compound  space group  case  functional  remark  isotropic ¹¹¹Cd hyperfine coupling a [MHz]  axial ¹¹¹Cd hyperfine coupling b (A∥ = a + 2b) [MHz]
wurtzite GaN  P63mc  Cd on Ga's site next to Fe on Ga's site, charge 0, spin 2, about C1 symmetry, nucleus: Cd with 4 N at 2.16 to 2.24 Å, part of the defect, 3.2 Å from the atom with the most spin  HSE06  the isotropic part lacks core polarization  -49.0  3.28